Computed values

crystal & space group & case & method & remark & μ$_{spin}$(q = +1) [Bohr magnetons] \\
\hline
monoclinic HfO2 & P21/c & Al on Hf's site next to Sr on Hf's site & HSE06 hybrid DFT & the host may rearrange around Al_Hf–Sr_Hf(+1); a lower state of Al_Hf–Sr_Hf(+1) may be missing & 2 \\